First-principles data

Q: What does r²SCAN give for Co3Ni5B8 (space group Cm, monoclinic)?
A: The ⟨d_NN⟩ (Ni site, 7-fold coordination) is 2.131 Å.